Computed values

We ran PBE on hexagonal Pd₂Ge [No. 194] and found that its DOS within ~0.2 eV of EF is 0.577 states/eV per atom.
When rhombohedral AlBAs₂ [No. 160] (on the lattice of AlBP2) is calculated with SCAN, the calculated minimum direct band gap is 1.370 eV.
When trigonal Al₅InSb₆ [No. 157] (+1% biaxial strain in the (0001) plane) is calculated with LDA (remark: doubtful), the relative permittivity εr (electronic contribution, averaged over directions) is 12.39 and the mean long-wavelength refractive index is 3.520.
We ran PBE on orthorhombic W₂MoO₉ [No. 65] (remark: doubtful: the gap is so narrow that the bands may be inverted) and found that its reciprocal of the direction-averaged inverse hole effective mass is 1.924 m_e.
When trigonal Ga₅AlAs₃Sb₃ [No. 156] is calculated with MACE-MPA-0 (machine-learned potential) (remark: without LO-TO splitting), the highest phonon wavenumber at q = 0 (without LO–TO splitting) is 298 cm^-1.
When tetragonal Ge₂SeTe [No. 123] is calculated with PET-MAD-S 1.6 (machine-learned potential) (remark: without LO-TO splitting), the highest phonon wavenumber at q = 0 (without LO–TO splitting) is 94 cm^-1.
When cubic Au₄InSb [No. 216] is calculated with PBEsol, the density is 14.05 g/cm3, the average nearest-neighbor distance ⟨dNN⟩ is 2.936 Å, the cell length a is 7.853 Å and the mean bond length between the Sb site and its 16 nearest neighbours is 3.292 Å.
We ran SevenNet-l3i5 (machine-learned potential) on plattnerite (PbO₂) (-3% uniaxial strain along [001]) and found that its energy difference ΔE with respect to the unstrained lattice is 6.370 meV atom⁻¹ and its longitudinal stress in uniaxial tension (+) or compression (−) is -4.683 GPa.
When orthorhombic Sr₂TiSnO₆ [No. 25] is calculated with PBEsol, the E_form is -2.75 eV per atom.
When HgZn5Se6 [Pm] (+2% biaxial strain in the (001) plane, other dimensions held) is calculated with PBEsol, the calculated energy gap is 0.51 eV.
We ran MACE-MPA-0+D3(BJ) (machine-learned potential) on cubic perovskite LaAlO₃ (remark: without LO-TO splitting) and found that its highest phonon wavenumber at q = 0 (without LO–TO splitting) is 648 cm^-1.
When AlIn2GaO6 [R3] is calculated with PBEsol, the E_form is -2.00 eV per atom.
We ran LAK on tetragonal La₂FeAlO₆ [No. 87] and found that its magnetic moment per atom is 0.50 μB per atom.
When monoclinic NaLiIr₂O₄ [No. 10] (+2.4% biaxial strain in the (010) plane) is calculated with PBE (remark: doubtful), the reciprocal of the direction-averaged inverse hole effective mass is 2.714 m_e.
When monoclinic MgPbGe₂N₄ [No. 8] (at 7.5 GPa) is calculated with PBE, the V/N is 13.4 A^3/atom.
When PdAuSn8 [C222] (-1% biaxial strain in the (001) plane) is calculated with MACE-MPA-0 (machine-learned potential), the V/N is 25.2 A^3/atom.
We ran PBEsol on tetragonal PtFeCo₃Ni₃ [No. 99] and found that its DOS within ~0.2 eV of EF is 0.968 states/eV per atom, its spin polarization ratio near the Fermi energy is -64.42 % and its max. atomic spin moment ms is 2.741 Bohr magnetons.
When InGaNSb [R3m] (+2.4% biaxial strain in the (10-10) plane) is calculated with PBE+D3(BJ), the DOS within ~0.2 eV of EF is 0.259 states/eV per atom.
We ran PBEsol on monoclinic TiGe₃O₈ [No. 12] (-1% biaxial strain in the (010) plane) and found that its reciprocal of the direction-averaged inverse hole effective mass is 1.392 m_e, its energy difference ΔE with respect to the unstrained lattice is 2.527 meV atom⁻¹ and its average in-plane stress (tensile positive) is -3.827 GPa.
When a sheet of CdCl2 is calculated with PBEsol+D3, the IP is 7.92 eV.
We ran GW (G0W0 from PBE) on triclinic H₂TeO₃ [No. 1] and found that its calculated energy gap is 5.16 eV.
We ran r2SCAN+rVV10 on Li4Cl3Br [R-3m] (at 4 GPa) and found that its calculated minimum direct band gap is 6.198 eV.
We ran PBE on As [Pm-3m] (remark: doubtful) and found that its DOS within ~0.2 eV of EF is 0.423 states/eV per atom.
When SnSi4C5 [Imm2] (+1% biaxial strain in the (001) plane, other dimensions held) is calculated with PBEsol, the reciprocal of the direction-averaged inverse hole effective mass is 0.591 m_e, the energy difference ΔE with respect to the unstrained lattice is 3.220 meV atom⁻¹ and the average in-plane stress (tensile positive) is 4.576 GPa.